HSE06 gives an O vacancy with 2 N in place of 2 O beside it near the interface of SiO2 on the polar faces of GaN (0.7 Å into the amorphous SiO2 from interface 1, the Ga face, (0001), of GaN against SiO2) (remark: one site in one model; the defect moves or rebonds away from this site; includes a wider rearrangement of the stack; not checked against measurements) an energy of the passivation reaction with N2 and O2 molecules as atom reservoirs, Fermi level at the mid-gap of GaN, exothermic < 0 of 7.51 eV.